We ran r2SCAN+rVV10 on a neutral Br vacancy (VBr) (2-fold site) in tin(II) bromide in Pnma (simulation box of 24 atoms) and found that its mean outward shift of the defect site's first shell of neighbours is -0.237 Å and its largest shift of a host atom is 0.257 Å.
We ran r2SCAN on a neutral O vacancy in LuVNO in P4/mmm (32-atom cell) and found that its mean outward shift of the defect site's first shell of neighbours is -0.011 Å and its largest shift of a host atom is 0.023 Å.
We ran r2SCAN on a neutral Zn antisite on the Cd site (ZnCd) in MgCd₆ZnSe₈ in I-4m2 (simulation box of 32 atoms) and found that its mean outward shift of the defect site's first shell of neighbours is -0.152 Å and its largest shift of a host atom is 0.155 Å.
When a neutral Ga-on-Se antisite (site 5 of 8) in InGa3Al4Se8 in P3m1 (48-atom cell) is calculated with r2SCAN+D3(BJ), the mean outward shift of the defect site's first shell of neighbours is 0.148 Å and the largest shift of a host atom is 0.204 Å.
We ran r2SCAN on a neutral As vacancy (VAs) (site 2 of 4) in In₆NPAs₄ in Pm (simulation box of 24 atoms) and found that its mean outward shift of the defect site's first shell of neighbours is -0.162 Å and its largest shift of a host atom is 0.681 Å.
When a neutral Co vacancy (VCo) in IrCo in I4₁/amd (simulation box of 36 atoms) is calculated with PBEsol, the mean outward shift of the defect site's first shell of neighbours is -0.018 Å and the largest shift of a host atom is 0.029 Å.
We ran r2SCAN on a neutral Ge vacancy (VGe) (9-fold site) in Ca₃Pt₂Ge₃ in P2₁/m (simulation box of 32 atoms) (remark: doubtful: the result may have an error that comes from the set-up or the analysis) and found that its mean outward shift of the defect site's first shell of neighbours is 0.172 Å.
When a neutral Ga antisite on the Al site (GaAl) in LaPdGa₂Al₄ in P4/mmm (simulation box of 32 atoms) is calculated with r2SCAN, the mean outward shift of the defect site's first shell of neighbours is 0.005 Å and the largest shift of a host atom is 0.034 Å.